Task: estimate the rev-vdW-DF2 result for Ti(NMe2)4 adsorbed on W(110), with half a layer of O in threefold hollows (2×1) (molecularly adsorbed at 0.88 per nm²) (remark: at best metastable, as a reacted form is lower in r2SCAN+rVV10).
Answer: shortest bond from adsorbate Ti to surface O 2.08 Å